* In1 Nb1 O3 (R3m, #160): DFT (PBEsol) (remark: without LO-TO splitting) top zone-centre optical mode 564 1/cm